Formula	Space group	Case	Theory	Remark	Result	experiment
NiTiF6	Fm-3m	-	PET-OMat-S (machine-learned potential)	-	Voigt–Reuss–Hill shear modulus 38.23 GPa; Young's modulus E in the Hill approximation 100.3 GPa; single-crystal elastic constant C11 202.5 GPa; single-crystal elastic constant C12 32.26 GPa; single-crystal elastic constant C44 20.87 GPa	-
CaPt3O6	Cmmm	-	MACE-MPA-0 (machine-learned potential)	-	Voigt–Reuss–Hill shear modulus 63.92 GPa; Young's modulus E in the Hill approximation 170.1 GPa	-
MnGeO4	Cmmm	-	SevenNet-l3i5 (machine-learned potential)	not the ground state	Voigt–Reuss–Hill shear modulus 101.7 GPa; Young's modulus E in the Hill approximation 265.7 GPa	-
MgBe3O4	P3m1	-	r2SCAN meta-GGA	-	Voigt–Reuss–Hill shear modulus 84.70 GPa; Young's modulus E in the Hill approximation 220.3 GPa; single-crystal elastic constant C11 320.6 GPa; single-crystal elastic constant C12 109.8 GPa; single-crystal elastic constant C13 94.48 GPa	-
Sc2InAlO6	R3	-	SevenNet-0 (machine-learned potential)	-	Voigt–Reuss–Hill shear modulus 75.97 GPa; Young's modulus E in the Hill approximation 199.1 GPa; single-crystal elastic constant C11 306.3 GPa; single-crystal elastic constant C12 151.4 GPa; single-crystal elastic constant C13 112.0 GPa; single-crystal elastic constant C33 237.0 GPa	-
Cd3CSe	Pmmm	-	MACE-MPA-0 (machine-learned potential)	doubtful: it relaxed to a cell whose proportions differ from the given one's by over 8%	Voigt–Reuss–Hill shear modulus 10.21 GPa; Young's modulus E in the Hill approximation 28.67 GPa	-
AlSb	F-43m	-	DFT (PBEsol)	-	Voigt–Reuss–Hill shear modulus 28.79 GPa; Young's modulus E in the Hill approximation 72.55 GPa; single-crystal elastic constant C11 77.51 GPa; single-crystal elastic constant C12 36.86 GPa; single-crystal elastic constant C44 36.35 GPa	shear modulus 33 GPa (polycrystal, 298 K), Young's modulus 83 GPa (polycrystal, 298 K), C11 88.34 GPa (zinc blende, 296 K, ultrasound), C12 44.27 GPa (single crystal, 300 K), C44 41.55 GPa (sphalerite, 300 K, ultrasonic wave propagation)
Nb2Cd3As4	P-43m	-	MACE-MPA-0 (machine-learned potential)	-	Voigt–Reuss–Hill shear modulus 16.96 GPa; Young's modulus E in the Hill approximation 46.41 GPa; single-crystal elastic constant C11 81.91 GPa; single-crystal elastic constant C12 47.29 GPa; single-crystal elastic constant C44 16.72 GPa; isotropic Poisson ratio (VRH) 0.368	-
MgCd3Zn3Se7	R3m	-	PET-OMat-S (machine-learned potential)	-	Voigt–Reuss–Hill shear modulus 19.26 GPa; Young's modulus E in the Hill approximation 50.95 GPa; single-crystal elastic constant C11 76.66 GPa; single-crystal elastic constant C12 33.61 GPa; single-crystal elastic constant C13 30.37 GPa; single-crystal elastic constant C33 89.11 GPa	-
Zr2AuCuSi4	P-4m2	-	PET-MAD-S 1.6 (machine-learned potential)	-	Voigt–Reuss–Hill shear modulus 76.29 GPa; Young's modulus E in the Hill approximation 189.4 GPa; single-crystal elastic constant C11 212.8 GPa; single-crystal elastic constant C12 85.73 GPa; single-crystal elastic constant C13 85.29 GPa; single-crystal elastic constant C33 167.5 GPa	-
SbSe3	P4/mmm	-	PET-OMAD-S (machine-learned potential)	-	Voigt–Reuss–Hill shear modulus 23.32 GPa; Young's modulus E in the Hill approximation 63.35 GPa; single-crystal elastic constant C11 142.9 GPa; single-crystal elastic constant C12 38.32 GPa; single-crystal elastic constant C13 37.41 GPa; single-crystal elastic constant C33 159.2 GPa	-
CsMnH3	Pm-3m	-	DFT (PBEsol)	-	Voigt–Reuss–Hill shear modulus 30.43 GPa; Young's modulus E in the Hill approximation 73.02 GPa; maximum phonon frequency at Γ (simulation cell) 884.1 cm⁻¹; highest spin magnetic moment among all atomic sites 4.171 μ_B; isotropic Poisson ratio (VRH) 0.200; aggregate compressional wave velocity VP 4.217 km s⁻¹	-
CeNi4Pb	Cmmm	-	MACE-MPA-0 (machine-learned potential)	-	Voigt–Reuss–Hill shear modulus 39.60 GPa; Young's modulus E in the Hill approximation 105.7 GPa; isotropic Poisson ratio (VRH) 0.334; aggregate compressional wave velocity VP 4.001 km s⁻¹; transverse acoustic velocity vT in polycrystalline form 1.998 km s⁻¹; Debye temperature from elastic wave velocities 263.5 K	-
ScAl2GaO6	R3	-	DFT (PBEsol)	-	Voigt–Reuss–Hill shear modulus 103.9 GPa; Young's modulus E in the Hill approximation 268.2 GPa; single-crystal elastic constant C11 384.8 GPa; single-crystal elastic constant C12 168.2 GPa; single-crystal elastic constant C13 121.3 GPa	-
Na2Zn2CSe	P4mm	-	PET-OMat-S (machine-learned potential)	-	Voigt–Reuss–Hill shear modulus 13.15 GPa; Young's modulus E in the Hill approximation 35.76 GPa; single-crystal elastic constant C11 90.60 GPa; single-crystal elastic constant C12 46.86 GPa; single-crystal elastic constant C13 12.31 GPa; single-crystal elastic constant C33 71.02 GPa	-
GeO	Fm-3m	-	DFT (PBEsol)	-	Voigt–Reuss–Hill shear modulus 33.95 GPa; Young's modulus E in the Hill approximation 93.45 GPa; isotropic Poisson ratio (VRH) 0.377; aggregate compressional wave velocity VP 5.495 km s⁻¹; transverse acoustic velocity vT in polycrystalline form 2.446 km s⁻¹; Debye temperature from elastic wave velocities 349.7 K	-
HfRu2IrO8	Pmmm	-	MACE-MPA-0 (machine-learned potential)	-	Voigt–Reuss–Hill shear modulus 68.79 GPa; Young's modulus E in the Hill approximation 186.9 GPa	-
ScN	P63/mmc	optimized from the NiAs prototype	PET-OMAD-S (machine-learned potential)	-	Voigt–Reuss–Hill shear modulus 131.4 GPa; Young's modulus E in the Hill approximation 320.9 GPa; ΔE relative to the B1 phase 366.5 meV per atom; isotropic Poisson ratio (VRH) 0.221; aggregate compressional wave velocity VP 9.288 km s⁻¹; transverse acoustic velocity vT in polycrystalline form 5.558 km s⁻¹	-
SnGe	F-43m	-	DFT (PBEsol)	-	Voigt–Reuss–Hill shear modulus 30.70 GPa; Young's modulus E in the Hill approximation 77.25 GPa; single-crystal elastic constant C11 82.82 GPa; single-crystal elastic constant C12 38.37 GPa; single-crystal elastic constant C44 38.12 GPa; isotropic Poisson ratio (VRH) 0.258	-
TiSF2	P4/mmm	-	PET-OMAD-S (machine-learned potential)	-	Voigt–Reuss–Hill shear modulus 51.61 GPa; Young's modulus E in the Hill approximation 131.6 GPa; single-crystal elastic constant C11 232.5 GPa; single-crystal elastic constant C12 14.68 GPa; single-crystal elastic constant C13 24.21 GPa; single-crystal elastic constant C33 294.9 GPa	-
MnCoPtNi	Pmmm	-	SevenNet-0 (machine-learned potential)	-	Voigt–Reuss–Hill shear modulus 54.02 GPa; Young's modulus E in the Hill approximation 138.1 GPa	-
In2PAs	P3m1	-	DFT-LDA	-	Voigt–Reuss–Hill shear modulus 30.16 GPa; Young's modulus E in the Hill approximation 78.29 GPa; single-crystal elastic constant C11 108.8 GPa; single-crystal elastic constant C12 48.02 GPa; single-crystal elastic constant C13 35.55 GPa; single-crystal elastic constant C33 125.6 GPa	-
YGa2AlO6	R3	-	MACE-MPA-0+D3(BJ) (machine-learned potential)	-	Voigt–Reuss–Hill shear modulus 78.02 GPa; Young's modulus E in the Hill approximation 203.2 GPa; single-crystal elastic constant C11 326.6 GPa; single-crystal elastic constant C12 160.9 GPa; single-crystal elastic constant C13 94.38 GPa; single-crystal elastic constant C33 232.6 GPa	-
antifluorite Na2Te	-	-	DFT-LDA	-	Voigt–Reuss–Hill shear modulus 12.17 GPa; Young's modulus E in the Hill approximation 31.05 GPa; single-crystal elastic constant C11 37.71 GPa; single-crystal elastic constant C12 15.72 GPa; single-crystal elastic constant C44 13.03 GPa	-
RbNaCuBr4	I-4m2	-	PET-OMat-S (machine-learned potential)	-	Voigt–Reuss–Hill shear modulus 5.11 GPa; Young's modulus E in the Hill approximation 13.27 GPa; single-crystal elastic constant C11 26.69 GPa; single-crystal elastic constant C12 21.06 GPa; single-crystal elastic constant C13 4.21 GPa; single-crystal elastic constant C33 9.58 GPa	-
SnSiS4	P-4m2	-	SevenNet-l3i5+D3(BJ) (machine-learned potential)	-	Voigt–Reuss–Hill shear modulus 12.34 GPa; Young's modulus E in the Hill approximation 31.88 GPa; single-crystal elastic constant C11 109.2 GPa; single-crystal elastic constant C12 -2.28 GPa; single-crystal elastic constant C13 11.92 GPa; single-crystal elastic constant C33 21.53 GPa	-
InGaS3	R-3	-	MACE-MPA-0 (machine-learned potential)	-	Voigt–Reuss–Hill shear modulus 21.43 GPa; Young's modulus E in the Hill approximation 58.97 GPa; single-crystal elastic constant C11 120.5 GPa; single-crystal elastic constant C12 76.28 GPa; single-crystal elastic constant C13 48.82 GPa; single-crystal elastic constant C33 124.8 GPa	-
FeSb3	Im-3	-	SevenNet-0 (machine-learned potential)	-	Voigt–Reuss–Hill shear modulus 19.75 GPa; Young's modulus E in the Hill approximation 54.68 GPa; single-crystal elastic constant C11 125.1 GPa; single-crystal elastic constant C12 55.96 GPa; single-crystal elastic constant C44 13.32 GPa; isotropic Poisson ratio (VRH) 0.385	-
Zn4TeSe2S	P-42m	-	PET-OMat-S+D3(BJ) (machine-learned potential)	-	Voigt–Reuss–Hill shear modulus 26.80 GPa; Young's modulus E in the Hill approximation 70.09 GPa; single-crystal elastic constant C11 82.32 GPa; single-crystal elastic constant C12 49.18 GPa; single-crystal elastic constant C13 50.18 GPa; single-crystal elastic constant C33 82.63 GPa	-
Mg2In2O5	C2/m	-	SevenNet-l3i5+D3(BJ) (machine-learned potential)	-	Voigt–Reuss–Hill shear modulus 59.90 GPa; Young's modulus E in the Hill approximation 154.2 GPa; isotropic Poisson ratio (VRH) 0.287; aggregate compressional wave velocity VP 6.029 km s⁻¹; transverse acoustic velocity vT in polycrystalline form 3.296 km s⁻¹; Debye temperature from elastic wave velocities 478.1 K	-
Hg5STe4	R3m	-	MACE-MPA-0 (machine-learned potential)	-	Voigt–Reuss–Hill shear modulus 13.88 GPa; Young's modulus E in the Hill approximation 36.99 GPa; single-crystal elastic constant C11 59.31 GPa; single-crystal elastic constant C12 28.13 GPa; single-crystal elastic constant C13 22.49 GPa; single-crystal elastic constant C33 67.00 GPa	-
Hf5SiN8	F-43m	-	SevenNet-0+D3(BJ) (machine-learned potential)	-	Voigt–Reuss–Hill shear modulus 93.20 GPa; Young's modulus E in the Hill approximation 246.2 GPa; single-crystal elastic constant C11 368.2 GPa; single-crystal elastic constant C12 159.3 GPa; single-crystal elastic constant C44 86.37 GPa; isotropic Poisson ratio (VRH) 0.321	-